Computed values

## gaseous n-C3F7OCH3, name: heptafluoropropyl methyl ether
PBE0-D3(BJ)//ωB97X-D3(BJ) results
remark: not checked against measurements
adiabatic IE to a weakly bound cationic complex of fragments: 10.79 eV
adiabatic electron affinity (anion is a weakly bound complex of fragments): 0.75 eV
vertical detachment energy (VDE) of the anion as a loosely bound fragment complex: 4.98 eV

## gaseous ZnMe(nBu), name: butyl(methyl)zinc
r²SCAN-D4//ωB97X-D3(BJ) results
remark: not checked against measurements
adiabatic ionisation potential (AIP): 8.02 eV

## gaseous ZnCl(C2H4), name: chloro(ethylene)zinc
ωB97M-V//ωB97X-D3(BJ) results
remark: not checked against measurements
adiabatic ionisation potential (AIP): 6.76 eV

## gaseous HfCl(OtBu), name: (tert-butoxo)chlorohafnium
ωB97M-V//ωB97X-D3(BJ) results
remark: not checked against measurements; the spin-orbit correction may lower a closed shell slightly too much
adiabatic ionisation potential (AIP): 6.78 eV